{"compound": "monoclinic Sr₂F₅", "space_group": "No. 12", "system": "(112)-oriented surface", "method": "DFT (r2SCAN)", "surface energy per unit area [J/m²]": 0.4}
{"compound": "ScTiN2", "space_group": "R-3m", "method": "DFT (PBEsol)", "compression modulus [GPa]": 257}
{"compound": "alpha-PbO2-type germanium(IV) oxide", "space_group": "No. 60", "method": "r2SCAN, without spin-orbit coupling, over all directions", "effective mass of electrons [mₑ]": 0.25}
{"compound": "orthorhombic CdAsP", "space_group": "No. 24", "method": "HSEsol", "calculated band gap [eV]": 1.2}
{"compound": "monoclinic Cd₅HgO₆", "space_group": "No. 12", "system": "point defect Cᵢ", "method": "DFT (r2SCAN)", "binding energy for single-C insertion [eV]": -2.57, "effective volume of one added carbon atom [Å^3]": 33.8, "C-induced change in net cell magnetic moment (one atom added) [μ_B]": 0.00}
{"compound": "monoclinic gadolinium sesquioxide", "method": "r2SCAN+rVV10", "ρ [g/cc]": 8.41, "decomposition energy (negative if stable) [meV per atom]": 8, "cohesion energy [eV/atom]": 7.18, "lab value": "density 8.298 g/cm³ (monoclinic)"}
{"compound": "monoclinic PbGe₃S₄", "space_group": "No. 6", "method": "DFT (r2SCAN)", "modulus of elasticity in shear [GPa]": 20, "modulus of elasticity [GPa]": 47}
{"compound": "cubic IrMnHf₂", "space_group": "No. 225", "method": "DFT (r2SCAN)", "heat of formation [eV/atom]": -0.6}
{"compound": "orthorhombic AlZr₂Si", "space_group": "No. 38", "method": "r2SCAN, quasi-harmonic to first order", "thermal expansion coefficient along the c axis at 300 K calculated with r2SCAN [10⁻⁶/K]": 8.2}
{"compound": "hexagonal Sc₃GeN₂", "space_group": "No. 194", "system": "point defect Niᵢ", "method": "DFT (r2SCAN)", "binding energy for single-Ni insertion [eV]": -0.37, "effective volume of one added nickel atom [Å^3]": 8.3, "Ni-induced change in net cell magnetic moment (one atom added) [μ_B]": 0.00}
{"compound": "cubic Laves phase YCo2", "space_group": "Fd-3m", "method": "DFT (r2SCAN)", "relative volume expansion due to spin polarization [%]": 5.43, "Σ_M [%]": 1.04}
{"compound": "orthorhombic FeGd₃O₆", "space_group": "No. 36", "method": "r2SCAN+U", "compression modulus [GPa]": 143}
{"compound": "tetragonal ZnMnGe", "space_group": "No. 129", "method": "DFT (r2SCAN)", "mean formation energy of a set of vacancies [eV]": 1.08}
{"compound": "hexagonal Cu₂Pt₃Nd", "space_group": "No. 191", "method": "DFT (r2SCAN)", "current spin polarisation (positive for majority spin) [%]": 0.00, "minimum plasma frequency over all directions [eV]": 4.04, "intraband plasma frequency maximised over crystal directions [eV]": 5.21, "resistivity–mean free path product [10⁻¹⁶ Ω m²]": 13.9, "best-axis resistivity scaling figure of merit ρ_0 × λ [10⁻¹⁶ Ω m²]": 11.0, "product of bulk resistivity and mean free path along the least favourable axis [10⁻¹⁶ Ω m²]": 16.1}
{"compound": "cubic PtLaSi", "space_group": "No. 198", "method": "DFT (r2SCAN)", "magnetic moment per atom [μB per atom]": 0.0}
{"compound": "tetragonal Ru₂ThSi₂", "space_group": "No. 139", "system": "(001)-oriented surface, alternative termination", "method": "DFT (r2SCAN)", "surface energy per unit area [J/m²]": 1.8}